Calculated properties

(110) surface of molybdenum with a 2×1 superstructure of oxygen in threefold hollows at half-monolayer coverage, Cl atom (bonded to 3 Mo of the surface) of reacted MoOCl4 (split into Cl3MoO (on Mo and O) and Cl (on Mo)), coverage 0.89 × 10¹⁴ cm⁻² by PBEsol ΔSCF on r²SCAN+rVV10 geometries (remark: its lab check passed, but had no case like this; other products may be lower) -> Cl 2p3/2 core-electron binding energy (CEBE) from E$_F$ on a scale anchored to one measured line 199.01 eV